Compound, System, Functional, Remark, Ground-state IAO charge of As [e]
Al2O3 on As-terminated In0.5Ga0.5As(001), As atom (bonded to 2 Ga at 2.40 to 2.50 Å and 2 In at 2.64 to 2.72 Å; 3.2 Å from the defect's centre; 4.0 Å into the In0.5Ga0.5As from the interface) at O on As's site with added H (charge +2; 3.0 Å into the In0.5Ga0.5As from the interface) in a stack, DFT-HSE06, one small model of the interface; the alloy is an ordered stand-in, -0.21